First-principles data

Crystal, Space group, System, Method, Result
Nb, Im-3m, "freestanding (110) thin film (t = 1.41 nm), 6-atomic-layer-thick film", r2SCAN, "relaxed d_1,2 (top layer = 1) 2.245 angstrom; relaxed d_2,3 (top layer = 1) 2.352 angstrom; relaxed d_3,4 (top layer = 1) 2.334 angstrom"
NiAl intermetallic, Pm-3m, "freestanding (110) thin film (t = 0.81 nm), 4-atomic-layer-thick film", r2SCAN, "relaxed d_1,2 (top layer = 1) 2.017 angstrom; relaxed d_2,3 (top layer = 1) 2.006 angstrom; relaxed d_3,4 (top layer = 1) 2.017 angstrom"
RuAl, Pm-3m, "free-standing 2.95 nm thick (110) film, 14 atomic layers, with 7.9 H atoms/nm² adsorbed in an ordered layer on the top face", r2SCAN, "relaxed d_1,2 (top layer = 1) 2.115 angstrom; relaxed d_2,3 (top layer = 1) 2.100 angstrom; relaxed d_3,4 (top layer = 1) 2.110 angstrom"
Rh, Fm-3m, "freestanding (111) thin film (t = 0.66 nm), thickness: 3 atomic layers, adsorbate: F (ordered, top side only), coverage: 8 atoms/nm²", r2SCAN, "relaxed d_1,2 (top layer = 1) 2.116 angstrom; relaxed d_2,3 (top layer = 1) 2.155 angstrom"